Computed values

GGA-PBEsol predicts that monoclinic Cu2CdIn2Se5 in Cm, monoclinic has a lowest optical-branch frequency at the BZ center (negative for an imaginary mode) of 35.80 cm-1.
GGA-PBEsol gives Pb2O3 in P21/c (+2% uniaxial strain along [100]) a lowest optical-branch frequency at the BZ center (negative for an imaginary mode) of 39.22 cm-1.
GGA-PBEsol gives Ca10CuAg in I4/mmm (+2.4% biaxial strain in the (110) plane) a lowest optical-branch frequency at the BZ center (negative for an imaginary mode) of 41.58 cm-1.
PET-OMat-S (machine-learned potential) gives trigonal NbV3CN3 in P3m1, trigonal a lowest optical-branch frequency at the BZ center (negative for an imaginary mode) of 144.6 cm-1.
SevenNet-0 (machine-learned potential) predicts that monoclinic FeCr2S4 in C2/m, monoclinic (-1.6% isotropic strain within the (001) plane) has a lowest optical-branch frequency at the BZ center (negative for an imaginary mode) of 91.01 cm-1.
HSE predicts that tetragonal SrCo2As2 in I4/mmm, tetragonal (remark: doubtful: it relaxed to a cell whose proportions differ from the given one's by over 8%) has a lowest optical-branch frequency at the BZ center (negative for an imaginary mode) of 125.9 cm-1.
GGA-PBEsol gives tetragonal KRbRuS2Cl4 in I-4m2, tetragonal (remark: doubtful: two programs disagree under PBEsol) a lowest optical-branch frequency at the BZ center (negative for an imaginary mode) of -117.7 cm-1.
r²SCAN predicts that Rb2K2BeAsP in R3m has a lowest optical-branch frequency at the BZ center (negative for an imaginary mode) of 37.30 cm-1, an average high-frequency dielectric constant of 4.116 and a zero-frequency electronic refractive index (directional average) of 2.029.
GGA-PBEsol gives orthorhombic Ti3RuCN in Imm2, orthorhombic a lowest optical-branch frequency at the BZ center (negative for an imaginary mode) of 88.19 cm-1.
MACE-MPA-0 (machine-learned potential) gives tetragonal MgLa2SiO6 in I4/m, tetragonal a lowest optical-branch frequency at the BZ center (negative for an imaginary mode) of -59.95 cm-1.
r²SCAN predicts that tetragonal BaZn2Al2 in P4/mmm, tetragonal has a lowest optical-branch frequency at the BZ center (negative for an imaginary mode) of 119.3 cm-1, a phonon-limited basal-plane resistivity at 300 K of 21.24 uOhm cm, a c-axis resistivity due to electron-phonon scattering at 300 K of 30.91 uOhm cm, an e-ph coupling constant of 0.517 and an electronic MFP λe (T = 300 K) of 7.161 nm.
GGA-PBEsol predicts that Mg3CuNi2In3 in P-62m has a lowest optical-branch frequency at the BZ center (negative for an imaginary mode) of 81.75 cm-1.
rVV10 predicts that rhombohedral VS2 in R3m, rhombohedral (under uniaxial strain of -2.4% in the [1-100] direction) has a lowest optical-branch frequency at the BZ center (negative for an imaginary mode) of 197.9 cm-1.
GGA-PBEsol predicts that monoclinic CaSi2O5 in C2/c, monoclinic (same cell size and shape as CaGe2O5) has a lowest optical-branch frequency at the BZ center (negative for an imaginary mode) of 108.0 cm-1, an average high-frequency dielectric constant of 3.355 and a zero-frequency electronic refractive index (directional average) of 1.832.
r²SCAN predicts that rhombohedral Pb4ZnSe2Te3 in R3m, rhombohedral (same cell size and shape as Pb4CdSe2Te3) has a lowest optical-branch frequency at the BZ center (negative for an imaginary mode) of -32.21 cm-1.
r²SCAN gives LiAg2SbS4 in I-4 (+1% uniaxial strain along [110]) a lowest optical-branch frequency at the BZ center (negative for an imaginary mode) of 27.12 cm-1.
r²SCAN predicts that SnHgS2 in P3m1 (remark: doubtful: it relaxed to a cell whose proportions differ from the given one's by over 8%) has a lowest optical-branch frequency at the BZ center (negative for an imaginary mode) of 14.16 cm-1.
GGA-PBEsol predicts that tetragonal MgAg2GeS4 in I-4, tetragonal has a lowest optical-branch frequency at the BZ center (negative for an imaginary mode) of 30.47 cm-1.
HISS gives trigonal ordered Mg0.5Hg0.5S0.25Se0.75 in P3m1, trigonal a lowest optical-branch frequency at the BZ center (negative for an imaginary mode) of 23.44 cm-1.
r²SCAN predicts that AgAsF4 in P4/mmm has a lowest optical-branch frequency at the BZ center (negative for an imaginary mode) of -295.0 cm-1, an average high-frequency dielectric constant of 3.684 and a zero-frequency electronic refractive index (directional average) of 1.919.
rVV10 gives tetragonal Ti2SiPTe2 in P-4m2, tetragonal (same cell size and shape as Hf2SiPTe2) a lowest optical-branch frequency at the BZ center (negative for an imaginary mode) of 58.64 cm-1.
r²SCAN predicts that LiC2O2 in C2/m has a lowest optical-branch frequency at the BZ center (negative for an imaginary mode) of 89.85 cm-1.
r²SCAN predicts that hexagonal Ti2Se in P63/mmc, hexagonal (same cell size and shape as Ti2S) has a lowest optical-branch frequency at the BZ center (negative for an imaginary mode) of 107.7 cm-1.
PET-MAD-S 1.6 (machine-learned potential) predicts that tetragonal Cu4Sn in I4/m, tetragonal (+1.6% (001) biaxial strain, out-of-plane dimension fixed) has a lowest optical-branch frequency at the BZ center (negative for an imaginary mode) of 91.14 cm-1.